Computed values

dimorphite (As4S3), (210) slab / r2SCAN+rVV10 / surface formation energy: 0.16 J/m2
(511)-oriented monoclinic Pt8Si2B surface (space group C2/m) / r2SCAN meta-GGA / surface formation energy: 1.74 J/m2
monoclinic MgBi2 (space group C2/m) / r2SCAN+rVV10 / intraband plasma frequency for a-axis polarisation: 4.93 eV / ωp (E ∥ b): 8.00 eV / plasma frequency ωp along c: 3.58 eV / maximum plasma frequency over all directions: 8.00 eV
zinc-blende BeTe / r2SCAN+rVV10, Reuss's bound at 300 K / Reuss bulk modulus at 300 K from dispersion-corrected r2SCAN: 58.7 GPa [experiment: bulk modulus = 66.8 GPa]